Calculated properties

HSE06-D3//r2SCAN+rVV10 predicts that MoO2Cl2 adsorbed on hydroxylated monoclinic HfO2(001), with 7.6 bridging OH per nm² (coverage 0.95 per nm², intact) (remark: not checked against measurements) has an E_ads (negative for stable adsorption) of -2.22 eV.
RPBE ΔSCF on r2SCAN+rVV10 geometries predicts that a Si atom (bonded to 3 Ru of the surface) of the adsorbed product of the step SiH2Cl* → SiH2* + Cl* (earlier: SiH2Cl2 dissociates at its bond to Cl) on bare Ru(0001) (coverage 0.99 per nm²) (remark: not checked against measurements; two H had left the Si atom beforehand, which the equation doesn't show; the product may have lower forms) has a Si 2p3/2 core-level shift relative to Si bonded to 2 H and 2 Cl in gas-phase SiH₂Cl₂ after adding the work function of the adsorbate-free surface of -5.35 eV.
DFT-r2SCAN predicts that the P_Se defect in zinc-blende ZnSe has a Q_Bader(P), q = -1 of -0.91 e.
PBEsol ΔSCF on HSE06 geometries gives an O atom (bonded to 2 Si at 1.64 to 1.65 Å with an angle of 163°; 3.8 Å from the defect's centre; 2.4 Å into the amorphous SiO2 from the interface) at interstitial H (charge +1; 5.4 Å into the amorphous SiO2 from the interface) in a stack of atomistic model 2 of SiO₂ on the (001) surface of silicon (remark: atoms' shifts narrowly missed their lab check; one small model of the interface) a change in the same atom's O 1s binding energy on introducing the defect of 0.59 eV, a ΔEB^initial(O 1s) vs. the same atom without the defect of 0.61 eV and an O 1s ΔBE, final-state part (with defect minus without, same atom) of -0.02 eV.